[AM05] LiCd2AlS4 (I-42m): formation energy = -0.9 eV per atom
[LDA] AlSc2In (P4/mmm) (remark: doubtful: it includes the strain energy of another functional's geometry): formation energy = -0.5 eV per atom
[PET-OMAD-S (machine-learned potential)] Mg3Hg4S5Se2 (#160): formation energy = -0.7 eV per atom
[r²SCAN] V2Mo (#139): formation energy = -0.1 eV per atom
[r2SCAN+D3(BJ)] Ca2AlNO2 (Cmc21): formation energy = -2.5 eV per atom
[PBEsol+D3] ordered CdS0.8Se0.2 (#160): formation energy = -0.7 eV per atom
[WC] Li2PbSnS2Se2 (#5) (remark: doubtful: it includes the strain energy of another functional's geometry): formation energy = -0.8 eV per atom
[GGA-PBEsol] PdTeSe (P3m1): formation energy = -0.4 eV per atom
[GGA-PBEsol] Mo5Sn (#65): formation energy = 0.1 eV per atom
[r2SCAN+D3(BJ)] BiSbSTe2 (Cm): formation energy = -0.2 eV per atom
[GGA-PBEsol] Mn3Co4Zn (#166): formation energy = 0.0 eV per atom
[GGA-PBEsol] Sc5Au (C2/m): formation energy = -0.3 eV per atom